DFT results

r2SCAN+rVV10 gives a Pb (111)/zircon-type YVO₄ (100) stack an interfacial separation of 2.57 Å.
r2SCAN+rVV10 predicts that NbO (100)/Ta₂C (01-11), fit 2 has a work of separation of 4.27 J m⁻², a minimum interfacial distance of 2.22 Å and a work function difference (NbO minus Ta₂C) of -1.47 eV.
r2SCAN+rVV10 gives Ti₂InN (0001)/SrIn₂P₂ (0001) (remark: this method failed a lab check: work of separation) a work of separation of 2.65 J m⁻².
a dielectric-dependent hybrid + spin-orbit coupling gives the β-Al₀.₂₅Ga₁.₇₅O₃/β-Al₀.₅In₀.₂₅Ga₁.₂₅O₃ heterojunction grown on β-Al₀.₅In₀.₂₅Ga₁.₂₅O₃(010) (remark: this method failed a lab check: barrier for holes) a hole barrier from β-Al₀.₂₅Ga₁.₇₅O₃ into β-Al₀.₅In₀.₂₅Ga₁.₂₅O₃ of -0.0641 eV.
HSE06 + spin-orbit coupling gives Al0.4375Ga0.5625Sb/ZnSe0.125Te0.875 on GaSb(110) a hole barrier from Al₀.₄₃₇₅Ga₀.₅₆₂₅Sb into ZnSe₀.₁₂₅Te₀.₈₇₅ of 0.675 eV, a calculated band gap E_g of Al₀.₄₃₇₅Ga₀.₅₆₂₅Sb of 1.11 eV and a calculated band gap E_g of ZnSe₀.₁₂₅Te₀.₈₇₅ of 1.75 eV.
r2SCAN+rVV10 gives TiO₂ (101) [I4₁/amd]/PbTi₃O₇ (100) a work of separation of 0.974 J m⁻², a minimum interfacial distance of 1.89 Å and an interfacial dipole energy of 1.25 eV.
r2SCAN+rVV10 gives Pnma TiSi(001) on C2/m Ga2O3(100) a minimum interfacial distance of 1.87 Å and an interfacial dipole energy of -0.0621 eV.
r2SCAN+rVV10 gives PtCoO₂ (01-12)/LaVO₄ (011) a minimum interfacial distance of 1.86 Å and an interfacial dipole energy of 0.710 eV.